Simulation summary

monoclinic CsAsCl$_4$(001) slab in P2$_1$ by r2SCAN → ionization potential 6.98 eV